Simulation summary

[r²SCAN+rVV10, harmonic] Ge1 Pt1 Se1 [Pca2_1, No. 29], element: Ge: 1D u_rms(Ge) at 298 K (r2SCAN+rVV10) = 0.065 angstrom